Computed values

## Sc3CNF2 (P2_1/m)
r2SCAN+rVV10 results
ΔH_f: -2.6 eV atom⁻¹

## SnNaP (P6_3mc)
optB86b-vdW results
ΔH_f: -0.3 eV atom⁻¹

## Ag2BaO4 (P4_2/mmc)
r2SCAN+rVV10 results
ΔH_f: -1.0 eV atom⁻¹

## BiSrO2Br (P2_1/m)
PBE results
ΔH_f: -1.9 eV atom⁻¹

## AgKCl4 (I4/mcm)
PBE results
ΔH_f: -0.9 eV atom⁻¹

## AlLu3O6 (P2_1/c)
PBE results
ΔH_f: -3.3 eV atom⁻¹

## L12 InPt3
PBE results
ΔH_f: -0.4 eV atom⁻¹

## FeU4Si3 (Cm)
r²SCAN results
ΔH_f: -0.2 eV atom⁻¹

## Na2TeI6 (R-3)
r2SCAN+rVV10 results
ΔH_f: -0.7 eV atom⁻¹

## Si3B3N7 (R3)
r²SCAN results
ΔH_f: -1.0 eV atom⁻¹

## CdIrGe (P4/nmm), no spin
r²SCAN results
ΔH_f: -0.2 eV atom⁻¹

## NH4P4NH2I8 (P1)
r2SCAN+D4 results
ΔH_f: -0.2 eV atom⁻¹

## Ga2IrNi4Li3 (R-3m)
r²SCAN results
ΔH_f: -0.2 eV atom⁻¹

## Pt5Te2Cl8 (C2/m)
r2SCAN+D4 results
ΔH_f: -0.5 eV atom⁻¹

## MnF3 (I4_122)
r2SCAN+U results
ΔH_f: -2.7 eV atom⁻¹
lab value: MnF3 (C2/c): formation enthalpy -1071 kJ/mol (298.15 K)

## ZrSc2S4 (Cmmm)
r2SCAN+rVV10 results
ΔH_f: -2.1 eV atom⁻¹